When magnesium zinc oxide (MgZnO2) (P3m1, #156) (at 5 GPa) is calculated with PBEsol (remark: without LO-TO splitting), the highest phonon wavenumber at q = 0 (without LO–TO splitting) is 571 cm⁻¹.

We ran PBEsol on sodium indium telluride (NaInTe2) (I4/mcm, #140) and found that its computed lowest direct band-gap energy E_dir is 0.726 eV.